{"formula": "LiPdIO6", "sg": "P-31c", "xc": "r2SCAN shifted to the HSE06 gap", "onset of direct absorption at 1 per μm [eV]": 3.44, "calculated onset above band gap [eV]": 0.06, "onset of direct absorption at 10 per μm [eV]": 3.72, "direct absorption at 589 nm [per μm]": 0.00, "efficiency of an ideal solar cell 0.5 μm thick by direct absorption [%]": 1.5}
{"formula": "Sr2PoO4", "sg": "Pbam, No. 55", "xc": "DFT-HSE06", "calculated least direct gap [eV]": 2.89, "calculated band gap with spin-orbit coupling [eV]": 1.78, "calculated least direct gap with spin-orbit coupling [eV]": 2.47}
{"formula": "Ag6TeF12", "sg": "R-3, No. 148", "xc": "DFT-HSE06", "sizes of the largest moments within atomic spheres (Ag) [μB]": 0.21}
{"formula": "Ca4InSi3", "sg": "Pmm2", "xc": "DFT-r2SCAN", "plasma frequency [eV]": 2.45, "rms Fermi velocity [×10⁵ m/s]": 5.75, "resistivity times mean free path [×10⁻¹⁶ Ω m²]": 48.5, "lowest plasma frequency [eV]": 0.58, "highest plasma frequency [eV]": 3.42, "resistivity times mean free path along best axis [×10⁻¹⁶ Ω m²]": 23.9}
{"formula": "PuAg2Cs3Cl8", "sg": "C2/m, No. 12", "xc": "r2SCAN+U", "electrons per atom (filled shells, Cs 5p)": 6.0, "band centre from the valence band top (filled shells, Cs 5p) [eV]": -7.61, "electrons per atom (filled shells, Ag 4d)": 9.9, "band centre from the valence band top (filled shells, Ag 4d) [eV]": -2.05, "electrons per atom (filled shells, Pu 6d)": 1.9, "electrons per atom (filled shells, Pu 5f)": 5.3}
{"formula": "Mn9W2Sc", "sg": "C2, No. 5", "xc": "DFT-r2SCAN", "mean Bader basin volume (Sc) [Å³]": 11.4, "mean Bader basin volume (W) [Å³]": 19.0, "mean Bader basin volume (Mn) [Å³]": 13.7}
{"formula": "BaGa4O7", "sg": "C2/c", "xc": "r2SCAN shifted to the HSE06 gap", "refractive index at long wavelengths": 1.73, "electronic permittivity": 2.98, "refractive index at 589 nm": 1.75, "birefringence at long wavelengths": 0.024, "birefringence at 589 nm": 0.026, "Abbe number": 42}
{"formula": "C8H8CoN4O2S2", "sg": "P21/c", "xc": "r2SCAN+rVV10", "formation energy [eV per atom]": -0.06}